Computed values

With PET-MAD-S 1.6 (machine-learned potential), we obtain for Suzuki phase F$_8$Li$_6$Mg ((110) biaxial strain, ε = +1%) a volume of 9.1 Å³ per atom. Calculations on rhombohedral AlMo$_2$N$_5$Si$_2$ (R3m, #160) with GGA-PBEsol yield a volume of 8.7 Å³ per atom. With PET-OMat-S (machine-learned potential), we obtain for rhombohedral CrFeInO$_4$ (R3m, #160) a volume of 12.6 Å³ per atom. Calculations on orthorhombic Ba$_2$I$_2$O (Ibam, #72) ((001) biaxial strain, ε = -1.5%) with GGA-PBE yield a volume of 36.6 Å³ per atom. Calculations on Cd4SSeTe2 (No. 6) (at 2 gigapascals) with Stillinger-Weber (force field) yield a volume of 28.8 Å³ per atom. Calculations on Si3C (P3m1) (at 3 GPa) with GFN1-xTB (tight binding) yield a volume of 15.9 Å³ per atom. With GGA-PBEsol, we obtain for orthorhombic N$_3$TaVW (Amm2, #38) (at 6 GPa) a volume of 9.6 Å³ per atom. Calculations on Sn2SSe (P3m1) with GGA-PBEsol yield a volume of 26.3 Å³ per atom.